* Ca2HfZrSb4 in P2/m: DFT-HSE06 average DOS within approximately ±0.4 eV of the Fermi level 0.161 states/eV per atom